Computed values

With HISS, we obtain for interstitial H near the Ge(111)/GeO2 interface (2.2 Å into the amorphous GeO2 from interface 1, bonded to 1 O at charge +1, bonded to 1 O at charge -1) (remark: one site in one model; a metastable level in HSE06; includes a wider rearrangement of the stack; the H stays a proton, with its electrons on the stack's own atoms; the same calculation in HSE06 missed its lab check) a thermodynamic transition level ε(0/-1) relative to the Ge valence band maximum of 0.83 eV.